Ba3Ag2Bi4 in C2/m
functional: PET-MAD-S 1.6 (machine-learned potential)
minimum optical phonon frequency ω_min at the Γ point (imaginary modes negative): 31.86 cm-1

RbYS₂ (rubidium yttrium sulfide) in R3̄m, +1.2% shear strain between [11-20] and [0001]
functional: PBEsol
minimum optical phonon frequency ω_min at the Γ point (imaginary modes negative): 75.29 cm-1

Pb₂NbO₄ (lead niobium oxide) in I4/mmm
functional: PBEsol
minimum optical phonon frequency ω_min at the Γ point (imaginary modes negative): -32.13 cm-1

WPdTe₃Se in P3m1
functional: PET-OMAD-S (machine-learned potential)
minimum optical phonon frequency ω_min at the Γ point (imaginary modes negative): 29.19 cm-1

Zr₄As₃O in Cmmm
functional: SevenNet-l3i5 (machine-learned potential)
minimum optical phonon frequency ω_min at the Γ point (imaginary modes negative): 38.55 cm-1

Ag-Li compound Ag₅Li₃ in P4/mmm
functional: PET-MAD-S 1.6 (machine-learned potential)
minimum optical phonon frequency ω_min at the Γ point (imaginary modes negative): 40.01 cm-1

InAlPBi in P3m1
functional: PBEsol+D3
minimum optical phonon frequency ω_min at the Γ point (imaginary modes negative): 32.85 cm-1

Cu₃NbSe₄ (copper niobium selenide) in I4̄2m
functional: PET-OMat-S (machine-learned potential)
minimum optical phonon frequency ω_min at the Γ point (imaginary modes negative): 51.01 cm-1

Hg₃Zn₄Te₇ (mercury zinc telluride) in R3m, R3m order with 43% unlike pairs
functional: PET-OMat-S (machine-learned potential)
minimum optical phonon frequency ω_min at the Γ point (imaginary modes negative): 16.30 cm-1

ordered ScCuGe₀.₅Si₀.₅Sb in P4̄m2
functional: PET-OMat-S (machine-learned potential)
minimum optical phonon frequency ω_min at the Γ point (imaginary modes negative): 73.22 cm-1

Np in P4/nmm, +2.4% biaxial strain in the (001) plane
functional: SOGGA11
minimum optical phonon frequency ω_min at the Γ point (imaginary modes negative): 58.16 cm-1

Sc₂CuGe₃ (scandium copper germanide) in P6̄m2
functional: PBEsol
minimum optical phonon frequency ω_min at the Γ point (imaginary modes negative): 40.97 cm-1

BaIn₂O₄ (barium indium oxide) in R3̄m
functional: rev-vdW-DF2
minimum optical phonon frequency ω_min at the Γ point (imaginary modes negative): 58.11 cm-1

Li₂HfBr₆ (lithium hafnium bromide) in P3̄1m
functional: r²SCAN+D3(BJ)
minimum optical phonon frequency ω_min at the Γ point (imaginary modes negative): 62.75 cm-1

CrTiNbN₃ (chromium titanium niobium nitride) in I4mm
functional: SevenNet-0 (machine-learned potential)
remark: not the ground state
minimum optical phonon frequency ω_min at the Γ point (imaginary modes negative): 88.95 cm-1

Tl₂CrFCl₃ in Immm
functional: PBEsol
remark: doubtful: it relaxed to a cell whose proportions differ from the given one's by over 8%
minimum optical phonon frequency ω_min at the Γ point (imaginary modes negative): 25.84 cm-1

Zr-Pt compound ZrPt₇ in I4/mmm
functional: EAM (force field)
minimum optical phonon frequency ω_min at the Γ point (imaginary modes negative): 53.28 cm-1

Nb-Pt compound Nb₂Pt₃ in I4/mmm
functional: PET-OMAD-S (machine-learned potential)
minimum optical phonon frequency ω_min at the Γ point (imaginary modes negative): 69.69 cm-1

Ti-Co-Cu compound Ti₈Co₃Cu₅ in P4mm
functional: SevenNet-0 (machine-learned potential)
minimum optical phonon frequency ω_min at the Γ point (imaginary modes negative): -30.31 cm-1

Ru3PtPdNi7 in Pmmm
functional: SevenNet-l3i5 (machine-learned potential)
minimum optical phonon frequency ω_min at the Γ point (imaginary modes negative): 79.61 cm-1

La₂Co₃RuGe₄ (lanthanum cobalt ruthenium germanide) in P4̄m2
functional: PBEsol
minimum optical phonon frequency ω_min at the Γ point (imaginary modes negative): 87.72 cm-1

Gd-Co-Zn compound Gd₃Co₂Zn in P4/mmm
functional: HSE06
minimum optical phonon frequency ω_min at the Γ point (imaginary modes negative): 62.23 cm-1

USn in R-3m, +2.4% uniaxial strain along [0001], other dimensions held
functional: MACE-MPA-0 (machine-learned potential)
minimum optical phonon frequency ω_min at the Γ point (imaginary modes negative): 69.31 cm-1

hexagonal RhB
functional: PBEsol
minimum optical phonon frequency ω_min at the Γ point (imaginary modes negative): 214.6 cm-1

ZnMnGe (zinc manganese germanide) in P4/nmm, on the lattice of MgMnGe
functional: r2SCAN
remark: doubtful
minimum optical phonon frequency ω_min at the Γ point (imaginary modes negative): 67.22 cm-1

CTe₂ in Pbcn
functional: LDA
minimum optical phonon frequency ω_min at the Γ point (imaginary modes negative): 10.88 cm-1

ZrMoN₂ (zirconium molybdenum nitride) in P4/mmm
functional: MACE-MPA-0 (machine-learned potential)
minimum optical phonon frequency ω_min at the Γ point (imaginary modes negative): -114.5 cm-1

AgCu3Au3 in I4mm
functional: MACE-MPA-0 (machine-learned potential)
minimum optical phonon frequency ω_min at the Γ point (imaginary modes negative): 46.01 cm-1

Ti-V-W compound TiV₂W in Immm
functional: PBEsol
minimum optical phonon frequency ω_min at the Γ point (imaginary modes negative): 156.8 cm-1

UAsTe in P4/nmm, +3% biaxial strain in the (001) plane
functional: r2SCAN
remark: doubtful
minimum optical phonon frequency ω_min at the Γ point (imaginary modes negative): 46.95 cm-1

Sc2FeCo3 in R-3m
functional: LDA
remark: doubtful
minimum optical phonon frequency ω_min at the Γ point (imaginary modes negative): 160.8 cm-1

Cu₄CoSi₂S₇ in C2
functional: MACE-MPA-0 (machine-learned potential)
remark: not the ground state
minimum optical phonon frequency ω_min at the Γ point (imaginary modes negative): 73.85 cm-1